{"compound": "GeTe", "space_group": "R3m", "system": "polar rhombohedral structure, in shear on (01-1-1) along [10-11], other stresses relaxed", "method": "r2SCAN meta-GGA", "remark": "this method missed its lab check; the functionals may not fail in the same way", "τ_ideal/G": 0.040}